Simulation summary

HSE06 hybrid DFT predicts that tin substituting for gallium near the interface of amorphous Al<sub>2</sub>O<sub>3</sub> on amorphous InGa<sub>3</sub>Zn<sub>2</sub>O<sub>8</sub> (within a-InGa<sub>3</sub>Zn<sub>2</sub>O<sub>8</sub>, 2.2 Å beyond interface 1, first shell of 4 O) (remark: one site in one model; shallow levels aren't counted) has a stable charge state q for any E<sub>F</sub> in the a-InGa<sub>3</sub>Zn<sub>2</sub>O<sub>8</sub> gap of 1 e.